According to r2SCAN, VS (space group Pnma, No. 62) has a density of states within about 0.4 eV of the Fermi energy of 0.832 states/eV per atom.